SnCoRhBaSi (Imm2) was studied in PBEsol, where its mean density of states in a window of roughly ±0.2 eV centred on EF equals 0.364 states/eV per atom.